Calculated properties

Fe3Se4 (C2/m, No. 12), without spin polarization; GGA-PBE; electronic density of states near the Fermi level (within about 0.4 eV) 0.909 states/eV per atom
Cd3Pr (R-3m), +2% biaxial strain in the (0001) plane, other dimensions held; GGA-PBE (remark: doubtful); electronic density of states near the Fermi level (within about 0.4 eV) 1.377 states/eV per atom
Pd5CuSn6 (P-3m1); MS2; electronic density of states near the Fermi level (within about 0.4 eV) 0.392 states/eV per atom
InAl11 (Amm2, No. 38); RPBE; electronic density of states near the Fermi level (within about 0.4 eV) 0.404 states/eV per atom
TaCr5N6 (P-6m2, No. 187); GGA-PBE; electronic density of states near the Fermi level (within about 0.4 eV) 0.679 states/eV per atom
HfZrTi4N6 (C2/m, No. 12); r²SCAN; electronic density of states near the Fermi level (within about 0.4 eV) 0.403 states/eV per atom
AuCo2Sn (P-6m2, No. 187), in the ferromagnetic phase; DFT-LDA; electronic density of states near the Fermi level (within about 0.4 eV) 1.161 states/eV per atom; near-E_F spin polarization -59.80 %; maximum atom-resolved spin moment 1.217 μB
Zr3NbN4 (Imma, No. 74); optB88-vdW; electronic density of states near the Fermi level (within about 0.4 eV) 0.397 states/eV per atom